Simulation summary

1. monoclinic HfO2 (#14), complex of nitrogen in an interstitial position and nitrogen in an interstitial position (N_i–N_i), charge -1, Ci symmetry, local vibrational mode: the only one, mainly a stretch of N-N: r²SCAN share of the mode's kinetic energy (on one of the defect's two N) 0.50, share of the mode's kinetic energy (on the other of the defect's two N) 0.50